Computed values

melt-quenched amorphous silicon aluminum oxynitride (Si0.67Al0.33O0.485N0.9) was studied in r²SCAN+rVV10 (remark: a learned potential made the glass), where its κ_min (Cahill-Pohl, 300 K) equals 1.5 W/m·K, its Cahill–Pohl κ_min in the high-temperature limit equals 2.2 W/m·K, its P-wave velocity V_P equals 9.06 km s⁻¹ and its v_T equals 5.14 km s⁻¹.

melt-quenched amorphous Se0.43Ge0.28Te0.24Sb0.05 was studied in r²SCAN+rVV10 (remark: a learned potential made the glass; its conductivities tend to be high), where its κ_min (Cahill-Pohl, 300 K) equals 0.26 W/m·K, its Cahill–Pohl κ_min in the high-temperature limit equals 0.26 W/m·K, its P-wave velocity V_P equals 2.26 km s⁻¹ and its v_T equals 1.23 km s⁻¹.

melt-quenched amorphous aluminum silicon hafnium oxynitride (Al0.52Si0.35Hf0.13O0.696N0.696) was studied in r²SCAN+rVV10 (remark: a learned potential made the glass), where its κ_min (Cahill-Pohl, 300 K) equals 1.3 W/m·K, its Cahill–Pohl κ_min in the high-temperature limit equals 1.7 W/m·K, its P-wave velocity V_P equals 7.39 km s⁻¹ and its v_T equals 4.08 km s⁻¹.

amorphous Si71Li29 oxide was studied in r²SCAN+rVV10 (remark: a learned potential made the glass), where its κ_min (Cahill-Pohl, 300 K) equals 1.1 W/m·K, its Cahill–Pohl κ_min in the high-temperature limit equals 1.3 W/m·K, its P-wave velocity V_P equals 5.73 km s⁻¹ and its v_T equals 3.46 km s⁻¹.

Within r²SCAN+rVV10, melt-quenched amorphous Te0.78Se0.14Ge0.08 (remark: a learned potential made the glass; its conductivities tend to be high) is found to have a κ_min (Cahill-Pohl, 300 K) of 0.24 W/m·K, a Cahill–Pohl κ_min in the high-temperature limit of 0.24 W/m·K, a P-wave velocity V_P of 2.21 km s⁻¹ and a v_T of 1.20 km s⁻¹.

melt-quenched amorphous Hf0.65Mg0.18Al0.17O1.74 was studied in r²SCAN+rVV10 (remark: a learned potential made the glass), where its κ_min (Cahill-Pohl, 300 K) equals 1.0 W/m·K, its Cahill–Pohl κ_min in the high-temperature limit equals 1.1 W/m·K, its P-wave velocity V_P equals 5.12 km s⁻¹ and its v_T equals 2.70 km s⁻¹.

Within r²SCAN+rVV10, melt-quenched amorphous Al0.69Ba0.17Hf0.14O1.49 (remark: a learned potential made the glass) is found to have a κ_min (Cahill-Pohl, 300 K) of 0.99 W/m·K, a Cahill–Pohl κ_min in the high-temperature limit of 1.1 W/m·K, a P-wave velocity V_P of 5.51 km s⁻¹ and a v_T of 2.99 km s⁻¹.

melt-quenched amorphous AlYOx (Al:Y = 77:23) was studied in r²SCAN+rVV10 (remark: a learned potential made the glass), where its κ_min (Cahill-Pohl, 300 K) equals 1.2 W/m·K, its Cahill–Pohl κ_min in the high-temperature limit equals 1.5 W/m·K, its P-wave velocity V_P equals 6.76 km s⁻¹ and its v_T equals 3.74 km s⁻¹.

melt-quenched amorphous S0.5Si0.36Ge0.14 was studied in r²SCAN+rVV10 (remark: a learned potential made the glass; its conductivities tend to be high), where its κ_min (Cahill-Pohl, 300 K) equals 0.51 W/m·K, its Cahill–Pohl κ_min in the high-temperature limit equals 0.53 W/m·K, its P-wave velocity V_P equals 3.82 km s⁻¹ and its v_T equals 2.18 km s⁻¹.

Within r²SCAN+rVV10, amorphous Al80Ge20 oxide (remark: a learned potential made the glass) is found to have a κ_min (Cahill-Pohl, 300 K) of 1.3 W/m·K, a Cahill–Pohl κ_min in the high-temperature limit of 1.7 W/m·K, a P-wave velocity V_P of 7.34 km s⁻¹ and a v_T of 3.93 km s⁻¹.

Within r²SCAN+rVV10, melt-quenched amorphous Si0.71P0.18Ge0.11O2.09 (remark: a learned potential made the glass) is found to have a κ_min (Cahill-Pohl, 300 K) of 0.94 W/m·K, a Cahill–Pohl κ_min in the high-temperature limit of 1.0 W/m·K, a P-wave velocity V_P of 5.10 km s⁻¹ and a v_T of 3.14 km s⁻¹.

Within r²SCAN+rVV10, melt-quenched amorphous As0.44Se0.34Ge0.22 (remark: a learned potential made the glass; its conductivities tend to be high) is found to have a κ_min (Cahill-Pohl, 300 K) of 0.33 W/m·K, a Cahill–Pohl κ_min in the high-temperature limit of 0.34 W/m·K, a P-wave velocity V_P of 2.62 km s⁻¹ and a v_T of 1.47 km s⁻¹.

Within r²SCAN+rVV10, melt-quenched amorphous Sn0.45Zn0.23Ge0.21Si0.11O1.77 (remark: a learned potential made the glass) is found to have a κ_min (Cahill-Pohl, 300 K) of 0.92 W/m·K, a Cahill–Pohl κ_min in the high-temperature limit of 1.0 W/m·K, a P-wave velocity V_P of 4.88 km s⁻¹ and a v_T of 2.62 km s⁻¹.

Within r²SCAN+rVV10, melt-quenched amorphous Hf0.71Al0.22Ti0.07O1.89 (remark: a learned potential made the glass) is found to have a κ_min (Cahill-Pohl, 300 K) of 0.97 W/m·K, a Cahill–Pohl κ_min in the high-temperature limit of 1.1 W/m·K, a P-wave velocity V_P of 5.03 km s⁻¹ and a v_T of 2.62 km s⁻¹.

amorphous Sc50Ta50 oxide was studied in r²SCAN+rVV10 (remark: a learned potential made the glass), where its κ_min (Cahill-Pohl, 300 K) equals 0.98 W/m·K, its Cahill–Pohl κ_min in the high-temperature limit equals 1.1 W/m·K, its P-wave velocity V_P equals 5.15 km s⁻¹ and its v_T equals 2.69 km s⁻¹.

melt-quenched amorphous Zr0.35Hf0.25La0.25Ti0.15O1.88 was studied in r²SCAN+rVV10 (remark: a learned potential made the glass), where its κ_min (Cahill-Pohl, 300 K) equals 0.90 W/m·K, its Cahill–Pohl κ_min in the high-temperature limit equals 1.0 W/m·K, its P-wave velocity V_P equals 4.96 km s⁻¹ and its v_T equals 2.57 km s⁻¹.